First-principles data

ωB97M-V/SMD//B3LYP-D4 run on the aqueous cleavage of the Si-N bond of Si(NH2)F2-N(SiH3)2 (a cluster model of silicon nitride) by H3PO4, 3 further explicit waters, etchant at 1 mol/L, associative path (remark: this method missed its lab check; ωB97M-V's Si-N barriers are far below those from measured etch rates) finished: gas-phase electronic part of the Gibbs energy barrier at 25 °C = -128.3 kJ/mol, continuum solvation part of the Gibbs energy barrier at 25 °C = 92.8 kJ/mol, zero-point part of the Gibbs energy barrier at 25 °C = 10.2 kJ/mol, thermal enthalpy part of the Gibbs energy barrier at 25 °C = -5.0 kJ/mol, entropic (-TΔS) part of the Gibbs energy barrier at 25 °C = 68.1 kJ/mol
ωB97M-V/SMD//B3LYP-D4 run on Si-C cleavage by F⁻(aq) in Si(OH)3-CH2SiH3 (cluster model for SiC or SiCO), no further explicit waters, etchant at 1 mol/L, associative path (remark: this method missed its lab check; B3LYP-D4 and ωB97M-V disagree, so the saddle may be misplaced; with so few waters the separated reactants lie too high, so the etchant seems too reactive) finished: gas-phase electronic part of the Gibbs energy barrier at 25 °C = -13.9 kJ/mol, continuum solvation part of the Gibbs energy barrier at 25 °C = 96.5 kJ/mol, zero-point part of the Gibbs energy barrier at 25 °C = -1.2 kJ/mol, thermal enthalpy part of the Gibbs energy barrier at 25 °C = -2.2 kJ/mol, entropic (-TΔS) part of the Gibbs energy barrier at 25 °C = 6.3 kJ/mol
ωB97M-V/SMD//B3LYP-D4 run on oxidation by aqueous H2O2 of the Si–Si bond in silicon modeled as a SiH2(OH)–Si(OH)3 cluster, stepwise oxidation mechanism, 3 additional explicit waters, etchant concentration 1 mol/L (remark: this method missed its lab check) finished: gas-phase electronic part of the Gibbs energy barrier at 25 °C = -37.1 kJ/mol, continuum solvation part of the Gibbs energy barrier at 25 °C = 58.9 kJ/mol, zero-point part of the Gibbs energy barrier at 25 °C = 5.8 kJ/mol, thermal enthalpy part of the Gibbs energy barrier at 25 °C = -5.4 kJ/mol, entropic (-TΔS) part of the Gibbs energy barrier at 25 °C = 64.1 kJ/mol
ωB97M-V/SMD//B3LYP-D4 run on the aqueous cleavage of the Si-N bond of Si(NH2)F2-NHSiH3 (a cluster model of silicon nitride) by F⁻, 3 further explicit waters, etchant at 1 mol/L, associative path (remark: this method missed its lab check; ωB97M-V's Si-N barriers are far below those from measured etch rates) finished: gas-phase electronic part of the Gibbs energy barrier at 25 °C = 84.7 kJ/mol, continuum solvation part of the Gibbs energy barrier at 25 °C = -19.4 kJ/mol, zero-point part of the Gibbs energy barrier at 25 °C = -3.1 kJ/mol, thermal enthalpy part of the Gibbs energy barrier at 25 °C = -1.0 kJ/mol, entropic (-TΔS) part of the Gibbs energy barrier at 25 °C = 0.7 kJ/mol
ωB97M-V/SMD//B3LYP-D4 run on HF2⁻-mediated Si–Ge bond scission in the SiGe model cluster SiH(GeH3)2-GeH3 in water, with 3 extra explicit water molecules and 1 M etchant, via an associative route (remark: this method missed its lab check; rough, as its top isn't a saddle; ωB97M-V's barriers for Ge and SiGe are far above those from measured etch rates) finished: gas-phase electronic part of the Gibbs energy barrier at 25 °C = -14.8 kJ/mol, continuum solvation part of the Gibbs energy barrier at 25 °C = 52.5 kJ/mol, zero-point part of the Gibbs energy barrier at 25 °C = -0.2 kJ/mol, thermal enthalpy part of the Gibbs energy barrier at 25 °C = 2.8 kJ/mol, entropic (-TΔS) part of the Gibbs energy barrier at 25 °C = 48.4 kJ/mol
ωB97M-V/SMD//B3LYP-D4 run on aqueous oxidation of the Si-H bond of Si(SiH3)(CH3)(OH)-H (a cluster model of silicon with carbon) by HO2⁻, stepwise oxidation mechanism, 3 additional explicit waters, etchant concentration 1 mol/L (remark: this method missed its lab check) finished: gas-phase electronic part of the Gibbs energy barrier at 25 °C = 47.7 kJ/mol, continuum solvation part of the Gibbs energy barrier at 25 °C = 15.2 kJ/mol, zero-point part of the Gibbs energy barrier at 25 °C = -3.4 kJ/mol, thermal enthalpy part of the Gibbs energy barrier at 25 °C = -2.9 kJ/mol, entropic (-TΔS) part of the Gibbs energy barrier at 25 °C = 9.0 kJ/mol
ωB97M-V/SMD//B3LYP-D4 run on Si–O bond cleavage in Si(OSiH3)2F-OSiH3 (a cluster model of SiO2) by aqueous F⁻ in the presence of NH4⁺, with 3 extra water molecules treated explicitly, 1 mol L⁻¹ preassembled etchant, via an associative pathway (remark: this method missed its lab check) finished: gas-phase electronic part of the Gibbs energy barrier at 25 °C = 11.9 kJ/mol, continuum solvation part of the Gibbs energy barrier at 25 °C = -20.1 kJ/mol, zero-point part of the Gibbs energy barrier at 25 °C = 6.0 kJ/mol, thermal enthalpy part of the Gibbs energy barrier at 25 °C = -10.5 kJ/mol, entropic (-TΔS) part of the Gibbs energy barrier at 25 °C = 83.4 kJ/mol
ωB97M-V/SMD//B3LYP-D4 run on wet-etch step in which HCl in water breaks the In-N bond of the InN cluster model In(OH)F(H2O)-NHIn(OH)2(H2O), 1 M pre-complexed etchant, +3 explicit H2O, new metal-ligand bond forms first (remark: this method missed its lab check; the metal has fewer neighbors than in many solids, so may react far more easily than its film; the metal may hold too few waters; ωB97M-V's barriers on metals are below measured ones; forms with a further bridge, which can be much lower, were left out) finished: gas-phase electronic part of the Gibbs energy barrier at 25 °C = 66.0 kJ/mol, continuum solvation part of the Gibbs energy barrier at 25 °C = 3.4 kJ/mol, zero-point part of the Gibbs energy barrier at 25 °C = -1.3 kJ/mol, thermal enthalpy part of the Gibbs energy barrier at 25 °C = -1.3 kJ/mol, entropic (-TΔS) part of the Gibbs energy barrier at 25 °C = 2.4 kJ/mol
ωB97M-V/SMD//B3LYP-D4 run on the aqueous cleavage of the Si-O bond of Si(OH)3-OSi(OH)3 (a cluster model of SiO2) by NH3, 3 further explicit waters, etchant at 1 mol/L, associative path (remark: this method missed its lab check) finished: gas-phase electronic part of the Gibbs energy barrier at 25 °C = 17.6 kJ/mol, continuum solvation part of the Gibbs energy barrier at 25 °C = -2.5 kJ/mol, zero-point part of the Gibbs energy barrier at 25 °C = 20.5 kJ/mol, thermal enthalpy part of the Gibbs energy barrier at 25 °C = -9.3 kJ/mol, entropic (-TΔS) part of the Gibbs energy barrier at 25 °C = 73.8 kJ/mol
ωB97M-V/SMD//B3LYP-D4 run on aqueous oxidation of the Si-Si bond of Si(OSiH3)(SiH3)(OH)-SiH3 (a cluster model of silicon with oxygen) by peracetic acid, stepwise oxidation mechanism, 3 additional explicit waters, etchant concentration 1 mol/L (remark: this method missed its lab check) finished: gas-phase electronic part of the Gibbs energy barrier at 25 °C = 33.3 kJ/mol, continuum solvation part of the Gibbs energy barrier at 25 °C = -9.4 kJ/mol, zero-point part of the Gibbs energy barrier at 25 °C = 1.7 kJ/mol, thermal enthalpy part of the Gibbs energy barrier at 25 °C = -0.1 kJ/mol, entropic (-TΔS) part of the Gibbs energy barrier at 25 °C = 55.9 kJ/mol
ωB97M-V/SMD//B3LYP-D4 run on the aqueous cleavage of the In-O bond of In(OH)2(H2O)-OZn(OH)(H2O)2 (a cluster model of an oxide of In, Ga, Zn or Sn, such as IGZO or ITO) by HCl, 3 further explicit waters, etchant at 1 mol/L, its parts already together, a path on which the metal first binds the new group (remark: this method missed its lab check; the metal has fewer neighbors than in many solids, so may react far more easily than its film; the metal may hold too few waters; ωB97M-V's barriers on metals are below measured ones; forms with a further bridge, which can be much lower, were left out) finished: gas-phase electronic part of the Gibbs energy barrier at 25 °C = 33.7 kJ/mol, continuum solvation part of the Gibbs energy barrier at 25 °C = 2.2 kJ/mol, zero-point part of the Gibbs energy barrier at 25 °C = -2.7 kJ/mol, thermal enthalpy part of the Gibbs energy barrier at 25 °C = 0.6 kJ/mol, entropic (-TΔS) part of the Gibbs energy barrier at 25 °C = -3.9 kJ/mol
ωB97M-V/SMD//B3LYP-D4 run on the aqueous oxidation of the Si-B bond of Si(OH)3-BH3⁻ (a cluster model of boron-doped silicon) by H2O2, 3 further explicit waters, etchant at 1 mol/L, one-step oxidation (remark: this method missed its lab check; B3LYP-D4 and ωB97M-V disagree, so the saddle may be misplaced; probably too high, as this functional overestimates saddles with a long O-O bond) finished: gas-phase electronic part of the Gibbs energy barrier at 25 °C = -35.6 kJ/mol, continuum solvation part of the Gibbs energy barrier at 25 °C = 118.3 kJ/mol, zero-point part of the Gibbs energy barrier at 25 °C = 6.3 kJ/mol, thermal enthalpy part of the Gibbs energy barrier at 25 °C = -2.8 kJ/mol, entropic (-TΔS) part of the Gibbs energy barrier at 25 °C = 57.0 kJ/mol
ωB97M-V/SMD//B3LYP-D4 run on aqueous cleavage of the In-O bond of [In(OH)3-OSi(OH)3]⁻ (a cluster model of a silicate of In) by F⁻, 3 additional explicit water molecules, 1 M etchant, pathway in which the metal first binds the incoming group (remark: this method missed its lab check; continuum solvation is poor at so high a charge; the metal has fewer neighbors than in many solids, so may react far more easily than its film; the metal may hold too few waters; ωB97M-V's barriers on metals are below measured ones; forms with a further bridge, which can be much lower, were left out) finished: gas-phase electronic part of the Gibbs energy barrier at 25 °C = 174.0 kJ/mol, continuum solvation part of the Gibbs energy barrier at 25 °C = -208.8 kJ/mol, zero-point part of the Gibbs energy barrier at 25 °C = 3.7 kJ/mol, thermal enthalpy part of the Gibbs energy barrier at 25 °C = -10.7 kJ/mol, entropic (-TΔS) part of the Gibbs energy barrier at 25 °C = 82.9 kJ/mol
ωB97M-V/SMD//B3LYP-D4 run on In–Sb oxidation by H2O2(aq) in InSb modeled as the InCl2(H2O)-SbH2 cluster, stepwise oxidation mechanism, 3 additional explicit waters, etchant concentration 1 mol/L (remark: this method missed its lab check; B3LYP-D4 and ωB97M-V disagree, so the saddle may be misplaced; probably too high, as this functional overestimates saddles with a long O-O bond; the metal has fewer neighbors than in many solids, so may react far more easily than its film; the metal may hold too few waters; ωB97M-V's barriers on metals are below measured ones) finished: gas-phase electronic part of the Gibbs energy barrier at 25 °C = 9.4 kJ/mol, continuum solvation part of the Gibbs energy barrier at 25 °C = 60.7 kJ/mol, zero-point part of the Gibbs energy barrier at 25 °C = -1.0 kJ/mol, thermal enthalpy part of the Gibbs energy barrier at 25 °C = 0.1 kJ/mol, entropic (-TΔS) part of the Gibbs energy barrier at 25 °C = 53.3 kJ/mol
ωB97M-V/SMD//B3LYP-D4 run on oxidation of the germanium model compound Ge(GeH3)F2–GeH3 at its Ge–Ge bond by the HO2⁻ anion in water, stepwise oxidation mechanism, 3 additional explicit waters, etchant concentration 1 mol/L (remark: this method missed its lab check; probably too high, as this functional overestimates saddles with a long O-O bond; ωB97M-V's barriers for Ge and SiGe are far above those from measured etch rates) finished: gas-phase electronic part of the Gibbs energy barrier at 25 °C = 87.6 kJ/mol, continuum solvation part of the Gibbs energy barrier at 25 °C = 7.2 kJ/mol, zero-point part of the Gibbs energy barrier at 25 °C = -8.7 kJ/mol, thermal enthalpy part of the Gibbs energy barrier at 25 °C = 0.7 kJ/mol, entropic (-TΔS) part of the Gibbs energy barrier at 25 °C = 0.4 kJ/mol
ωB97M-V/SMD//B3LYP-D4 run on the aqueous cleavage of the Si-N bond of Si(OSiH3)3-NHSiH3 (a cluster model of silicon oxynitride) by HF2⁻, 3 further explicit waters, etchant at 1 mol/L, associative path (remark: this method missed its lab check; ωB97M-V's Si-N barriers are far below those from measured etch rates) finished: gas-phase electronic part of the Gibbs energy barrier at 25 °C = -103.4 kJ/mol, continuum solvation part of the Gibbs energy barrier at 25 °C = 70.2 kJ/mol, zero-point part of the Gibbs energy barrier at 25 °C = 15.4 kJ/mol, thermal enthalpy part of the Gibbs energy barrier at 25 °C = -4.1 kJ/mol, entropic (-TΔS) part of the Gibbs energy barrier at 25 °C = 67.1 kJ/mol